| compound | symmetry | case | theory | strong-absorption onset (α = 10 μm⁻¹) [eV] | spectral reflectance at 589 nm [%] | optical constant n at 589 nm | absorption index k at 589 nm | optical constant n at 193 nm | absorption index k at 193 nm |
|---|---|---|---|---|---|---|---|---|---|
| ordered Cd0.125Zn0.875S0.875Se0.125 | P3m1 | - | r²SCAN | 3.594 | 19.04 | 2.548 | 0.029 | 2.885 | 2.083 |
| Al2MgCaO5 | Cm | - | PBEsol | 5.483 | 9.367 | 1.882 | 0.000 | 2.284 | 0.276 |
| NbCuO3 | P21/c | -1% (001) biaxial strain | GW (G₀W₀@r2SCAN) | 1.874 | 33.23 | 3.534 | 0.784 | 2.386 | 1.422 |
| TaLaMg2O6 | R-3 | under an applied pressure of 7.5 GPa | HSE06 | 6.152 | 10.52 | 1.960 | 0.000 | 3.080 | 0.701 |